| Compound | Space group | Functional | Result |
|---|---|---|---|
| Mn5FeBi6 | R-3 | DFT (r2SCAN) | volumetric mass density 9.21 g cm⁻³; energy relative to the most stable decomposition products 69 meV per atom; atomisation energy per atom 2.84 eV atom⁻¹; density of states at the Fermi level 0.42 per eV per atom |
| Ta3WRe2C | Fd-3m | DFT (r2SCAN) | magnetic moment per atom 0.00 μB per atom |